Simulation summary

Ag4HfTe4 (space group I-42m), electrons by HSE06 with spin–orbit coupling -> S (600 K, doping 1e+18 cm⁻³) -669 μV K⁻¹, S (600 K, doping 1e+19 cm⁻³) -471 μV K⁻¹, S (600 K, doping 1e+20 cm⁻³) -275 μV K⁻¹, S (600 K, doping 1e+21 cm⁻³) -96 μV K⁻¹
rhombohedral Mn3TiSe6 (space group R3) by DFT (r2SCAN) -> maximum phonon wavenumber 232 cm-1, DOS-weighted average phonon frequency ω_av 141 cm-1, Θ_D from the first moment of the phonon DOS 270 K, largest gap in the phonon spectrum 0 cm-1, zero-point vibrational energy 26.2 meV atom⁻¹, constant-volume specific heat capacity at 298 K 0.348 kJ/(kg K)
triclinic BaP8 (space group P-1) by DFT (r2SCAN) -> energy above the convex hull 3 meV atom⁻¹, energy of cohesion 3.64 eV/atom, calculated density 3.15 g cm⁻³
C49 hafnium digermanide, at T = 600 K by DFT (r2SCAN) -> median MFP of heat-carrying phonons 13 nm, median phonon group velocity (heat-carrying modes) 2.4 km/s, median τ_ph (heat carriers) 5.1 ps